Computed values

r2SCAN on r2SCAN+rVV10 geometries predicts that a Hf atom (in Cl3Hf; bonded to 3 Cl, and to 3 O of the surface) of reacted HfCl4 (split into Cl3Hf (on O and Y) and Cl (on Y)) on bare bixbyite Y2O3(111) (coverage 0.52 per nm²) (remark: other products may be lower) has a ground-state q_Bader(Hf) of 2.47 e, a q_Bader(Hf) with the core hole (hole charge included) of 2.53 e and a screening electrons gained by the adsorbate with the core hole (Bader count, which overstates charge transfer) of 0.54.